HISS run on α-quartz SiO2 in P3221, V_O-Zr_Si pair, net spin 0 μB at charge 0 and 1 μB at charge -1 finished: mass-weighted structural difference ΔQ = (Σ mi ΔR_i²)^½ between charge states 0 and -1 = 2.34 amu^½ Å, largest atom displacement on changing charge state, 0/-1 = 0.19 Å
DD-r²SCAN run on wurtzite GaN in P63mc, S on N's site next to a vacancy of N, net spin 0 μB at charge +2 and 1 μB at charge +1 (remark: the pair isn't bound at some charges) finished: mass-weighted structural difference ΔQ = (Σ mi ΔR_i²)^½ between charge states +2 and +1 = 3.22 amu^½ Å, largest atom displacement on changing charge state, +2/+1 = 0.23 Å
HSE06 run on 4H-SiC, V_C-F_C pair, on the quasi-cubic site of C and the quasi-cubic site of C, net spin 1 μB at charge +2 and 0 μB at charge +1, in a metastable form at charge +1 finished: mass-weighted structural difference ΔQ = (Σ mi ΔR_i²)^½ between charge states +2 and +1 = 1.21 amu^½ Å, largest atom displacement on changing charge state, +2/+1 = 0.17 Å
DD-r²SCAN run on baddeleyite (ZrO2), Fe_Zr defect, net spin 4 μB at charge 0 and 5 μB at charge -1 (remark: the spin is unsure) finished: mass-weighted structural difference ΔQ = (Σ mi ΔR_i²)^½ between charge states 0 and -1 = 2.33 amu^½ Å, largest atom displacement on changing charge state, 0/-1 = 0.22 Å
HISS run on alpha-Al2O3 in R-3c, As on O's site, net spin 0 μB at charge +3 and 1 μB at charge +2, in a metastable form at charge +2 (remark: it has rearranged away from the named sites; one charge is never the lowest (negative U)) finished: mass-weighted structural difference ΔQ = (Σ mi ΔR_i²)^½ between charge states +3 and +2 = 3.52 amu^½ Å, largest atom displacement on changing charge state, +3/+2 = 0.33 Å
HSE06 run on beta-Ga2O3 in C2/m, V_O-C_O pair, on the O site with 3 Ga neighbours at a mean 1.91 Å and the O site with 4 Ga neighbours at a mean 2.01 Å, net spin 0 μB at charge 0 and 1 μB at charge -1 (remark: one charge is never the lowest (negative U)) finished: mass-weighted structural difference ΔQ = (Σ mi ΔR_i²)^½ between charge states 0 and -1 = 9.82 amu^½ Å, largest atom displacement on changing charge state, 0/-1 = 1.11 Å
HSE06 run on wurtzite AlN in P63mc, V_N-V_Al pair, net spin 0 μB at charge +2 and 1 μB at charge +1 (remark: the spin is unsure; may be a broken-symmetry spin state) finished: mass-weighted structural difference ΔQ = (Σ mi ΔR_i²)^½ between charge states +2 and +1 = 1.24 amu^½ Å, largest atom displacement on changing charge state, +2/+1 = 0.11 Å
r2SCAN run on monoclinic HfO2 in P21/c, H_i-Mg_Hf pair, net spin 0 μB at charge +1 and 1 μB at charge 0 (remark: one charge is never the lowest (negative U)) finished: mass-weighted structural difference ΔQ = (Σ mi ΔR_i²)^½ between charge states +1 and 0 = 4.33 amu^½ Å, largest atom displacement on changing charge state, +1/0 = 0.72 Å
r2SCAN run on diamond cubic Si in Fd-3m, Sn on Si's site next to Te on Si's site, net spin 0 μB at charge +2 and 1 μB at charge +1 (remark: depends on the cell's size) finished: mass-weighted structural difference ΔQ = (Σ mi ΔR_i²)^½ between charge states +2 and +1 = 0.76 amu^½ Å, largest atom displacement on changing charge state, +2/+1 = 0.04 Å
HSE06 run on C in Fd-3m, C_i defect, net spin 1 μB at charge -1 and 0 μB at charge -2, in a metastable form at charge -1 finished: mass-weighted structural difference ΔQ = (Σ mi ΔR_i²)^½ between charge states -1 and -2 = 0.28 amu^½ Å, largest atom displacement on changing charge state, -1/-2 = 0.03 Å
HISS run on β-Si3N4, C_Si-C_Si pair, net spin 0 μB at charge 0 and 1 μB at charge -1, in a metastable form at charge 0 (remark: one charge is never the lowest (negative U); the pair isn't bound at some charges) finished: mass-weighted structural difference ΔQ = (Σ mi ΔR_i²)^½ between charge states 0 and -1 = 0.94 amu^½ Å, largest atom displacement on changing charge state, 0/-1 = 0.12 Å
HSE06 run on zinc-blende Si0.5Ge0.5 in F-43m, V_Si-P_Ge pair, an ordered alloy, net spin 0 μB at charge +1 and 1 μB at charge 0 finished: mass-weighted structural difference ΔQ = (Σ mi ΔR_i²)^½ between charge states +1 and 0 = 2.61 amu^½ Å, largest atom displacement on changing charge state, +1/0 = 0.23 Å